DFT results

At the r2SCAN meta-GGA level, trigonal V2NiCoSb4 (space group P-3m1) ((0001)-plane biaxial strain: +1.5%) shows a strain normal to the (0001) plane of -1.468 %.